## Co in Fm-3m, step along [011] on the (100) surface, unreconstructed, one layer high, from the vicinal (7 -1 1) surface with terraces 8.6 Å wide
DFT (PBEsol) results
E_step(unrelaxed) − E_step(relaxed) per step period: 36 meV
number of extra broken bonds per step period relative to the terraces (2.94 Å cutoff): 1
period along the step edge: 2.45 Å
ledge height: 1.73 Å